Simulation summary

| crystal | space group | system | method | remark | result |
|---|---|---|---|---|---|
| a 4-atom Ir cluster on bare RuO2(110) | - | unreacted with the surface | PBEsol | the same calculation in r2SCAN+rVV10 missed its lab check; the slab's magnetism may be an artefact | energy of the heaped or upright form less the flat-lying form 0.84 eV |
| rutile SnO$_2$ | - | Co$_\text{i}$ migration, path: the lowest for long-range travel along one line, charge +2 | HSE06 | the supercell may bias an open shell's anisotropy; not checked against measurements | lowest principal value of the elastic dipole difference, saddle point minus orientation-averaged ground state (positive = expansive) 2.0 eV; middle principal value of the elastic dipole difference between the transition state and the orientational average of the ground state, positive for expansion 2.0 eV; highest principal value of the activation elastic dipole tensor (saddle point minus orientation-averaged ground state, positive for expansion) 2.9 eV |
| an O vacancy with added H near the interface of amorphous Al2O3 on amorphous InGaZnO4 | - | 0.7 Å into the amorphous InGaZnO4 from interface 2 | HISS | one site in one model; the glass itself may hold the carrier; the passivant doesn't stay bonded at the defect; an unsure charge correction; the same calculation in HSE06 missed its lab check | trap energy E$_T$ − E$_V$ for the +3/+1 transition, with respect to the a-InGaZnO$_4$ valence band 3.39 eV |
| gas-phase reaction PH2(OMe) → PH2 + OMe | - | - | PBE0-D3(BJ) | not checked against measurements | BDE at 298 K 311.2 kJ mol⁻¹; reaction entropy at 298 K and 1 bar 163 J/(mol K) |
| InGaZnO$_4$ in a low-density amorphous state at 5.24 g/cm³ | - | O atom (bonded to 2 Ga and 1 Zn at 1.86 to 1.96 Å), defect-free, quenched sample 8 | r²SCAN with semicore states | such values missed their lab check; a learned potential made the glass | C_Q(¹⁷O) 4.95 MHz |
| gas-phase ligand exchange SiH2Cl2 + SiH2Cl2 → SiHCl3 + SiH3Cl | - | - | ωB97X-D3(BJ) | - | entropy of reaction at 298 K and 1 bar -8.9 J/(mol K); ZPE correction to ΔH$_{rxn}$ -1.6 kJ mol⁻¹ |
| α-cristobalite SiO$_2$(101) with 4.9 Q3 silanols (single Si-OH) per nm² | - | reaction O-SiH3* + O3 → O-SiH2(OOOH)* (oxidant's insertion; following O-H* + SiH3(NiPr2) → O-SiH3* + HNiPr2; the grafted Si is bonded to one O of the surface), 1.63 nm² cell | transition-state theory on RPBE//r²SCAN+rVV10 | not checked against measurements; one determinant describes ozone poorly | common logarithm of the barrier-crossing frequency per free site, in s⁻¹, from the gas at 1 Torr and 100 °C -3.4; common logarithm of the barrier-crossing frequency per free site, in s⁻¹, from the gas at 1 Torr and 200 °C -2.2; common logarithm of the barrier-crossing frequency per free site, in s⁻¹, from the gas at 1 Torr and 300 °C -1.4; common logarithm of the barrier-crossing frequency per free site, in s⁻¹, from the gas at 1 Torr and 400 °C -0.8 |
| RhSi | Pnma | r2SCAN structure, axes b < a < c | LAK | - | Sharvin conductance per unit area through the (001) plane 0.241 ×10¹⁵ S/m²; Sharvin conductance per unit area through the (100) plane 0.116 ×10¹⁵ S/m²; Sharvin conductance per unit area through the (010) plane 0.361 ×10¹⁵ S/m²; Sharvin conductance per unit area through the (110) plane 0.319 ×10¹⁵ S/m²; Sharvin conductance per unit area through the (101) plane 0.179 ×10¹⁵ S/m²; Sharvin conductance per unit area through the (011) plane 0.344 ×10¹⁵ S/m² |
| 2H-MoTe$_2$ | - | Sb$_\text{Mo}$ | DD-RSH-CAM | this method missed its lab check | (1+/0) donor level above the valence band 0.23 eV; (1+/0) donor level below the conduction band 0.91 eV; (0/1-) acceptor level above the valence band 0.49 eV; (0/1-) acceptor level below the conduction band 0.65 eV |
| bare Si(100) slab with p(2×2) dimer buckling | - | surface Si atom (bonded to 3 Si, and to Si of the adsorbate; 0.3 Å below the adsorbate-free surface's top heavy atom) beside reacted SiH3(NMe2) (split into SiH3 (on Si) and C2H6N (on Si)), coverage 0.85 per nm² | r²SCAN+rVV10 | other products may be lower | shortest Si–Si bond 2.36 angstrom; longest Si–Si bond 2.41 angstrom; Si–Si bond distance to the adsorbed species 2.34 angstrom |
| Si + Sn system (two neutral atoms in free space) | - | lowest electronic state found, spin-unrestricted | scalar-relativistic r²SCAN | - | twice the total spin projection (2S_z) at 1.3 Å 0.00; twice the total spin projection (2S_z) at 1.4 Å 0.00; twice the total spin projection (2S_z) at 1.5 Å 0.00; twice the total spin projection (2S_z) at 1.6 Å 0.00; twice the total spin projection (2S_z) at 1.8 Å 0.00; twice the total spin projection (2S_z) at 2 Å 2 |
| reaction RuCp2* → Ru(cyclo[CCHCHCHCH])(Cp)* + H* on Ru(0001) precovered with 1.9 (Cp) per nm² | - | 1.59 nm² cell | rev-vdW-DF2 | this method missed its lab check on clean surfaces' barriers; it binds differently on the clean surface | change in apparent activation energy relative to the clean surface, both measured from the gas phase 0.31 eV |
| unsupported 4-cation-layer (010) slab cleaved from ferroelectric o-ZrO$_2$ (Pca21) | - | polar axis c, with 2 × (O replaced by 2 F) on each face per 27 Å² cell | HSE06 on r²SCAN+rVV10 geometries | not checked against measurements; it may have no barrier to the lower form; only metastable | surface energy σ (mean of both faces, relative to the crystal and free HF and H2O at 0 K) -0.98 J/m²; E$_{form}$ referenced to monoclinic P21/c bulk and free molecular HF and H$_2$O at 0 K -348.7 meV per cation; ΔE$_{rxn}$ per O exchanged for 2 F (clean-slab reference, HF consumed, H$_2$O formed, negative if favored) -2.266 eV; absolute difference in E$_{vac}$ between the top and bottom surfaces 1.91 eV; change in ionization potential relative to the bare film (from the bulk VBM, averaged over both surfaces) 1.31 eV |
| amorphous In-Ga-Zn oxide (In:Ga:Zn = 3:1:1) | - | O atom (bonded to 3 In and 1 Ga; 2.94 Å from the defect) at an O vacancy (charge 0; the missing O was bonded to 2 In and 1 Ga; nearest metals Ga at 1.6 Å, In at 1.9 Å, In at 2.6 Å, In at 3.5 Å and In at 3.7 Å) | r²SCAN | such values missed their lab check; a learned potential made the glass; it may ionize in a larger cell | C_Q(¹⁷O) 3.93 MHz; electric field gradient asymmetry parameter 0.47 |
| one Ag atom filling a single Al vacancy 2.2 Å beneath the Al/Rh-terminated (110) facet of RhAl | - | - | rev-vdW-DF2 | - | vertical offset of Ag above the highest atoms of the clean substrate -2.19 angstrom; distance of Ag from the ideal lattice position 0.01 angstrom; r(Ag–nearest Rh) 2.63 angstrom; r(Ag–nearest Al) 2.95 angstrom; QTAIM charge of Ag -0.12 e; max. host atom displacement 0.13 angstrom |
| loss of one H atom from adsorbed CH$_2$OH to the Mo(110) surface, leaving CHOH* and H* | - | - | rev-vdW-DF2 | - | carbon-hydrogen distance in the activated complex (bond being broken) 1.56 angstrom; modulus of the imaginary harmonic frequency of the transition structure on a rigid slab 1050 cm^-1; net adsorbate charge at the transition state from Bader analysis -0.79 e; ZPE correction to E$_a$,fwd -0.13 eV |